DFT results

At the r²SCAN + SOC level, electrons in CsRb2PdF5 (P4/mbm) (remark: The electrons are so heavy that they may hop rather than move in bands, which the calculation assumes) shows a Seebeck coefficient at 900 K (doping 1e+18 per cm³) of -801 μV/K, a Seebeck coefficient at 900 K (doping 1e+19 per cm³) of -603 μV/K, a Seebeck coefficient at 900 K (doping 1e+20 per cm³) of -404 μV/K and a Seebeck coefficient at 900 K (doping 1e+21 per cm³) of -198 μV/K.

According to r²SCAN + SOC, hole-type charge carriers in Ba3Si6O9N4 (P3, no. 143) (remark: The holes are so heavy that they may hop rather than move in bands, which the calculation assumes) has a Seebeck coefficient at 900 K (doping 1e+18 per cm³) of 796 μV/K, a Seebeck coefficient at 900 K (doping 1e+19 per cm³) of 598 μV/K, a Seebeck coefficient at 900 K (doping 1e+20 per cm³) of 399 μV/K and a Seebeck coefficient at 900 K (doping 1e+21 per cm³) of 195 μV/K.